DFT results

With WC, we obtain for VW in Pm-3m a calculated energy gap of 0.00 eV. With DFT-LDA, we obtain for Mg3V2O8 in Cmce (+1.5% biaxial strain in the (100) plane) a calculated energy gap of 3.26 eV. As measured, unstrained Mg3V2O8 (Cmce) has an optical gap of 3.85 eV (fundamental absorption boundary, optical absorption). Calculations on BaMg2As2 in Fddd with LC-ωPBE yield a calculated energy gap of 5.49 eV. Calculations on Cu2AgFrTe2 in C2/m with HSE yield a calculated energy gap of 2.36 eV. With HSE06+D3(BJ), we obtain for ordered GaTe0.25S0.75 in P3m1 (-2.25% biaxial strain parallel to (0001)) a calculated energy gap of 0.49 eV. Calculations on VHf3C4 in Pmmm (in the unit cell of Hf3TaC4) with r²SCAN yield a calculated energy gap of 0.00 eV. Calculations on BiSc3SeTe5 in Cm (+2% biaxial strain parallel to (100)) with vdW-DF2 yield a calculated energy gap of 0.84 eV. Calculations on BaPdSnSi2 in I4mm (+3% shear strain between [001] and [110]) with WC+SOC yield a calculated energy gap of 0.00 eV.